DFT results

DFT-PBEsol predicts that the (100) surface of WMoO4 [Cmmm] (10.5 Å film) has a workfunction of 5.11 eV. DFT-r2SCAN predicts that the (001) surface of TaW2 [Fmmm] (13.5 Å film) has a workfunction of 4.91 eV. DFT (LDA) gives a sheet of Nb4SeSTe6 (remark: doubtful) a workfunction of 5.34 eV. DFT-PBE predicts that the (010) surface of WVO4 [Cmmm] (6.9 Å film) has a workfunction of 5.22 eV. DFT-PBE gives a (100)-oriented surface of Pt1 Ru3 [#44] (thickness t = 6.8 Å) a workfunction of 4.83 eV. DFT-HSE06 gives a (100)-oriented surface of ordered Ta₀.₅Nb₀.₅Te₄ [#89] (thickness t = 19.4 Å) a workfunction of 5.00 eV. DFT-PBE gives a (100)-oriented surface of Bi1 Fe1 Ga1 Mn1 [#31] (thickness t = 4.1 Å) a workfunction of 4.19 eV. DFT-PBE predicts that a (101̄0)-oriented surface of NiAs-type nickel bismuthide [#194] (thickness t = 3.6 Å) has a workfunction of 4.48 eV. DFT (LDA) gives a (110)-oriented surface of fluorite-type nickel disilicide (thickness t = 9.6 Å) a workfunction of 4.97 eV. In experiments on NiSi2 (Fm-3m), the work function is 5.03 eV. rev-vdW-DF2 gives a (010)-oriented surface of Ru1 Y3 [#62] (thickness t = 4.5 Å) a workfunction of 3.00 eV. DFT-PBEsol gives a (001)-oriented surface of alpha-molybdenum digermanide (thickness t = 17.1 Å) a workfunction of 4.00 eV. DFT (LDA) predicts that a two-dimensional structure of Mo1 Se10 Sn2 Ti2 [#5] (number of layers: 2) (remark: doubtful: the cells may differ in a second way, such as a distortion that only some of them made, so their differences needn't come from the stated change) has a workfunction of 5.57 eV. DFT (LDA) gives a (100)-oriented surface of C6 Ti5 W1 [#12] (thickness t = 12.8 Å) a workfunction of 4.35 eV. DFT-PBE gives a (101)-oriented surface of In2 Ni1 [#140] (thickness t = 10.3 Å) a workfunction of 4.20 eV. DFT-r2SCAN gives a (110)-oriented surface of tetrataenite (NiFe) (thickness t = 3.5 Å) a workfunction of 4.63 eV. DFT (LDA) gives a (101̄0)-oriented surface of Mo2 N3 Zr1 [#182] (thickness t = 8.7 Å) a workfunction of 3.50 eV. DFT-PBE predicts that a (112̄0)-oriented surface of Fe5 Ni1 [#166] (thickness t = 5.8 Å) has a workfunction of 4.33 eV. DFT-PBEsol gives the (010) surface of HfWO4 [Cmmm] (13.9 Å film) a workfunction of 3.65 eV. DFT-PBEsol gives the (101) surface of Th3Ge2 [P4/mbm] (7.3 Å film) a workfunction of 3.34 eV. DFT-PBEsol predicts that the (001) surface of Pd4Se [P-421c] (8.5 Å film) has a workfunction of 4.85 eV. DFT-PBE gives the (100) surface of VWN2 [Imm2] (7.1 Å film) a workfunction of 4.49 eV. DFT-PBE gives a (100)-oriented surface of Ni1 Pd1 Sn2 [#31] (thickness t = 5.8 Å) a workfunction of 4.25 eV. rev-vdW-DF2 gives a two-dimensional structure of C3 Pb3 Si2 [#156] (layer count 1) (remark: doubtful) a workfunction of 4.13 eV. DFT-PBE gives a Cl atom occupying a C lattice site (ClC) in a sheet of C1 I1 Y1 (doped with 25% chlorine) (remark: doubtful) a workfunction of 4.51 eV. DFT-PBE predicts that a (100)-oriented surface of Ge2 Ni1 Pd1 [#31] (thickness t = 5.4 Å) has a workfunction of 4.35 eV. DFT-PBEsol predicts that a (001)-oriented surface of orthorhombic chromium monoboride (thickness t = 10.1 Å) (remark: doubtful) has a workfunction of 4.71 eV. In experiments on CrB (Cmcm), the work function is 3.03 eV (298 K). DFT-PBE predicts that a (100) thin film of Mo1 Si2 Ti1 (ca. 8 Å thick, in the ordered crystal's own setting, outermost Ti sites occupied by Ta) has a workfunction of 4.46 eV. DFT-PBE gives a (112̄0)-oriented surface of ordered NiSe₀.₅S₀.₅ [#187] (thickness t = 5.4 Å) a workfunction of 5.01 eV. DFT-PBEsol gives the (10-11) surface of hcp Rh [P63/mmc] (6.2 Å film) a workfunction of 5.19 eV. Experimentally, Rh (fcc, Fm-3m) has a work function of 4.98 eV (298 K). DFT-PBE gives a (100)-oriented surface of η2-AlCu (thickness t = 6.0 Å) a workfunction of 4.23 eV. PBE+D3(BJ) predicts that a two-dimensional structure of vulcanite (copper(II) telluride) (layer count 1) has a workfunction of 4.41 eV. DFT (LDA) predicts that a (110)-oriented surface of Ge1 Li2 Zn1 [#216] (thickness t = 8.6 Å) has a workfunction of 3.63 eV.